Calculated properties

r²SCAN run on low-density a-InGaZnO₄ model with ρ = 5.24 g·cm⁻³, In atom (bonded to 5 O at 2.05 to 2.20 Å) (the lower in coupling of 2 such), defect-free quenched configuration #1 (remark: such values missed their lab check, which had only other elements; a learned potential made the glass; the sign means little, as η is near 1) finished: ¹¹⁵In quadrupole coupling C_Q (eQV_zz/h) = -239 MHz, asymmetry parameter of the nuclear quadrupole interaction = 0.95